Calculated properties

Hf3S4Se2, As on the S site (As(S)) (site 1 of 2) in a sheet, 1 in 12 by DFT-PBE => a-axis lattice constant 3.680 Å, b lattice parameter 19.11 Å, height difference Δz between the highest and lowest atoms 3.319 Å, ⟨dNN⟩ (dopant site, 3-fold coordination) 2.674 Å, areal strain based on area per atom -0.699 %